reaction WOF4* + Si* → WOF3* + SiF* on Si-terminated tetragonal WSi2(112) precovered with 12.9 O per nm², 1.24 nm² cell by rev-vdW-DF2 (remark: the barrier may be too high, as the path starts above the reactants' lowest state; the surface itself rearranges; the layer rearranges into a higher form than its reference, and a lower one may exist; may include a further rebuilding of the surface) => W–F distance in the transition state, breaking bond 1.98 Å, fluorine-silicon distance in the activated complex (bond being formed) 2.19 Å, ν‡ (magnitude of the imaginary frequency, fixed slab) 107 cm^-1, Q$_{ads}$^TS (Bader, net) -0.23 e, ZPE correction to E$_{a}$,fwd -0.02 eV